formula  case  method  remark  (+3/+2) charge transition level above the VBM of amorphous ZrO2 [eV]
near-interfacial V_O defect with one N atom added, a-ZrO2 on a-Al2O3  0.1 Å into the amorphous Al2O3 from interface 1  DFT-r2SCAN  one site in one model; a metastable level in HSE06; the glass itself may hold the carrier; the same calculation in HSE06 missed its lab check  0.16